First-principles data

r²SCAN+U+rVV10 run on C₅H₁₈N₂O₂₁Se₆V₃ [P1] finished: second-order elastic constant C24 = 2.8 GPa, second-order elastic constant C25 = 0.3 GPa, second-order elastic constant C26 = 7.8 GPa, second-order elastic constant C34 = -3.2 GPa, second-order elastic constant C35 = 4.6 GPa, second-order elastic constant C36 = -3.2 GPa
r2SCAN run on Y₄Ag₂GaAl [R3̄m] finished: second-order elastic constant C11 = 120 GPa, second-order elastic constant C12 = 51.5 GPa, second-order elastic constant C13 = 43.7 GPa, second-order elastic constant C33 = 125 GPa, second-order elastic constant C44 = 31.8 GPa, second-order elastic constant C14 = -5.3 GPa
r2SCAN run on YMnPd₆ [P4/mmm] finished: second-order elastic constant C11 = 181 GPa, second-order elastic constant C12 = 127 GPa, second-order elastic constant C13 = 129 GPa, second-order elastic constant C33 = 183 GPa, second-order elastic constant C44 = 75.3 GPa, second-order elastic constant C66 = 70.1 GPa
r2SCAN run on MoIr2 [Pnma] finished: second-order elastic constant C44 = 195 GPa, second-order elastic constant C55 = 194 GPa, second-order elastic constant C66 = 203 GPa